Simulation summary

Within PBEsol, orthorhombic TiW3 (Cmmm) is found to have an a-axis length of 3.151 Å, a unit-cell parameter b of 4.475 Å, a unit-cell parameter c of 8.877 Å, a ρ of 15.90 g cm⁻³, an avg. NN distance r_NN of 2.718 Å and a minimum interatomic distance of 2.714 Å.

A (110)-oriented surface of orthorhombic MgCdSe2 (Pmn21) (slab thickness = 7.6 Å) was studied in HSE06@PBE, where its ionization energy equals 6.13 eV.

Within HSE06@PBE, a 2D form of PdPtTe2S2 is found to have a computed band gap E_g of 1.90 eV.

BaScO2I (Cmcm) was studied in PBEsol, where its a-axis length equals 6.043 Å, its unit-cell parameter b equals 13.73 Å, its unit-cell parameter c equals 5.654 Å, its ρ equals 4.831 g cm⁻³, its avg. NN distance r_NN equals 2.450 Å and its minimum interatomic distance equals 2.022 Å.

A (001)-oriented surface of tetragonal Li2AgSn2 (I41/amd) (slab thickness = 14.9 Å) was studied in PBE+D3(BJ), where its computed band gap E_g equals 0.00 eV.

A 2D form of orthorhombic BiIr2NbS8 (Pmn21) (layer number N = 1) was studied in r2SCAN+D3(BJ), where its avg. NN distance r_NN equals 2.417 Å, its separation of the outermost nuclei along the surface normal equals 3.203 Å, its a-axis length equals 3.565 Å and its unit-cell parameter b equals 12.03 Å.

Within LAK, a (110) film of PbSe (about 9 Å thick, with Sn for the outermost Pb) is found to have an ionization energy of 5.02 eV.

Within PBE, a (100)-oriented surface of orthorhombic MgNi2AgGe2 (Pmn21) (slab thickness = 6.1 Å) is found to have an avg. NN distance r_NN of 2.431 Å, a height difference between the highest and lowest nuclei in the film of 4.703 Å and a minimum interatomic distance of 2.270 Å.

A (110)-oriented surface of zircon-type BNbO4 (slab thickness = 8.8 Å) was studied in HSE06@PBE, where its electron affinity χ equals 4.33 eV.

Within PBE, the Cu_Fe defect in orthorhombic FeCoPd2 (Pmmm) (substitution level 1/8) is found to have a density of states within about 0.4 eV of the Fermi energy of 0.994 states/eV per atom, a spin polarization around the Fermi energy of -67.60 %, a total spin moment m_s of the cell of 42.46 μB and a largest atomic spin magnetic moment of 3.126 μB.

Within PBE, the Ta_Mo^{0} defect in hexagonal MoTaS2Se2 (P-6m2) (24-atom cell, chemical potentials of the pure elements) (remark: doubtful: it includes the strain energy of another functional's geometry) is found to have a formation energy E_f of -0.22 eV.

The N_O defect (3-fold site) in monoclinic SrAg4PbO4 (C2) (substitution level 1/12) was studied in r2SCAN+rVV10 (remark: doubtful: it includes the strain energy of another functional's geometry), where its ΔE_sub equals 4.03 eV.